Computed values

## the reaction W(CH3)6(g) + 6 O2(g) → W(s) + 6 CO2(g) + 9 H2(g)
ωB97M-V with measured sublimation enthalpies results
remark: this method missed its lab check
ΔrH(298 K): -26.46 eV

## HfC (Fm-3m), Al migration by the interstitial mechanism
HSE06 on r²SCAN geometries results
remark: not checked against measurements; a hybrid on so coarse a k-mesh is unreliable in a metal
barrier to long-range 3D migration: 2.40 eV

## hexagonal GaN, substitutional Zn impurity at the Ga site adjacent to a substitutional As impurity at the N site, charge 0, spin 1/2, about Cs symmetry, nucleus: Ga with 3 N at 1.92 to 1.93 Å and 1 As at 2.29 Å, 2.29 Å from the atom with the most spin
HSE06 results
remark: the isotropic part lacks core polarization
A_iso(⁶⁹Ga): -42.4 MHz
anisotropic part (A∥ − a_iso)/2 of the ⁶⁹Ga hyperfine interaction: 3.48 MHz

## Ge-I, substitutional N adjacent to substitutional Ga, at the measured lattice, charge -1, spin 1/2, about C3v symmetry, nucleus: Ge with 4 Ge at 2.45 to 2.47 Å, 6.36 Å from the atom with the most spin, mean of 6 alike
HSE06 results
remark: the cell is far too small for this state; sensitive to the k-mesh; the isotropic part lacks core polarization
⁷³Ge principal hyperfine coupling constant of smallest magnitude: -16.1 MHz
principal HFCC A(⁷³Ge), intermediate in magnitude: -16.4 MHz
largest-magnitude principal value of the ⁷³Ge hyperfine tensor: -17.5 MHz

## additional Cl atom in a-W2C, in one cell, at the highest saddle of the easiest endless path, with nearby atoms W 2.26, W 2.32, W 2.36, W 2.43, C 2.58 Å away, without zero-point energy
RPBE on rescaled r²SCAN geometries results
remark: not checked against measurements; the glass itself settled at a saddle, which makes this unsure; for H in metallic glasses such barriers are mostly above the measured ones; a learned potential made the glass
permeability activation energy EΦ per atom referenced to Cl2(g): 6.08 eV

## INT-2 in the H2O2-driven aqueous oxidation of the Al-P bond of AlCl2(H2O)-PH2 representing AlP, 3 further explicit waters, etchant at 1 mol/L, multistep oxidation; at this point: with the bond whole and a new group other than water on the metal
ωB97M-V/SMD//B3LYP-D4 results
Al–P(leaving group) Wiberg bond index: 0.45
IAO-derived charge of the aluminum center: 1.08 e
leaving P atom charge (IAO): 0.23 e

## luzonite-type Ga3AlAs4, substitutional Sb impurity at the Ga site, an ordered alloy
DD-RSH-CAM results
charge-state transition level (+2/+1) referenced to the VBM: 0.88 eV
charge-state transition level (+2/+1) under the CBM: 1.01 eV
charge-state transition level (+1/0) referenced to the VBM: 1.25 eV
donor ionization energy (+1/0): 0.64 eV

## interstitial boron in the Σ5 (210)[001] symmetrical tilt grain boundary of face-centred cubic Cu, one B atom per 0.14 nm² of boundary, pulled along its normal at 0 K with the lateral lattice held, 30-site bicrystal 3.6 Å across at its narrowest with boundaries 12 Å apart
PBEsol results
remark: not checked against measurements; usually a few % past an instability
theoretical tensile strength (peak normal stress): 22.7 GPa